Calculated properties

orthorhombic Ca<sub>3</sub>AsN (100)/rhombohedral CuRhO<sub>2</sub> (10-14) | r2SCAN+rVV10 | smallest cross-interface atomic separation: 1.46 Å